Crystal  Space group  Functional  ρλ along the worst axis [×10⁻¹⁶ Ω m²]
tetragonal RhPt$_9$Zn$_2$  P4/mmm  r2SCAN meta-GGA  22.1
tetragonal HfNi$_2$Si$_3$  I4/mmm  r2SCAN meta-GGA  48.3
Ta2NbB6  P6/mmm  r2SCAN meta-GGA  6.36
orthorhombic Sr$_2$MgIn$_3$  Fmmm  r2SCAN meta-GGA  47.5